First-principles data

An O atom (bonded to 1 In, 1 Ga and 1 Zn; 2.42 Å from the defect) at interstitial H (charge +1; as a hydroxyl; nearest metals Ga at 2.4 Å, Zn at 2.5 Å, Zn at 2.7 Å, Zn at 2.8 Å and Ga at 3.0 Å) in amorphous InGaZnO4 was studied in r2SCAN (remark: not checked against measurements; a learned potential made the glass; without the cell's charged background, about 0.2 eV higher per unit of positive charge; with the core hole its sign may differ), where its initial-state contribution to the O 1s binding energy shift from the average over O atoms in the defect-free film equals 0.10 eV and its O 1s binding energy shift in the initial-state approximation, relative to the same atom without the defect equals 0.12 eV.
Within r2SCAN+rVV10, the reaction La(CO)* + CO(g) → La(CO)2* at a top La atom (originally bonded to 8 Cl) on LaCl3 (10-10) surface (periodic surface cell, 1.96 nm² in area) (remark: not checked against measurements; a state may be metastable) is found to have an energy of reaction for ligand uptake of -0.10 eV.
Within r2SCAN on r2SCAN+rVV10 geometries, a surface Ti atom (bonded to 3 O, and to 2 O of the adsorbate; 0.9 Å above the adsorbate-free surface's top heavy atom) beside reacted H2O2 (split into 2 × OH (on Ti)) on TiN(111) with a mixed O/OH termination (O:OH = 2:1) filling all sites of the next N layer (surface coverage 1.08 nm⁻²) (remark: an idealized termination; other products may be lower) is found to have a ground-state q_Bader(Ti) of 2.27 e and a final-state Bader charge of Ti, including the core-hole charge of 1.91 e.
An Al atom (bonded to 2 O at 1.79 to 1.94 Å and 2 N at 1.87 to 1.89 Å; 2.0 Å from the defect's centre; 0.8 Å into the Al0.25Ga0.75N from the interface at the Ga face (0001) of Al0.25Ga0.75N) at an N vacancy (charge +3; 1.5 Å into the Al0.25Ga0.75N from the interface at the Ga face (0001) of Al0.25Ga0.75N) in a stack of Al2O3/Al0.25Ga0.75N(0001) interface was studied in PBEsol ΔSCF on HSE06 geometries (remark: atoms' shifts narrowly missed their lab check; one small model of the interface; the glass has partly ordered; includes a wider rearrangement of the stack; atoms move off their sites; the frozen core made Al's shifts 12% off in test molecules), where its final-state contribution to the Al 2p binding-energy shift relative to the mean line inside defect-free Al0.25Ga0.75N equals 0.25 eV.